Computed values

We ran DFT (PBEsol) on the (100) surface of GeS2 [Fdd2] (11.9 Å film) (remark: doubtful: the cells may differ in a second way, such as a distortion that only some of them made, so their differences needn't come from the stated change) and found that its electron affinity is 4.46 eV.

When the (100) surface of KLiZnTe2 [No. 12] (film 12.0 angstroms in thickness) is calculated with DFT (PBEsol), the electron affinity is 2.68 eV.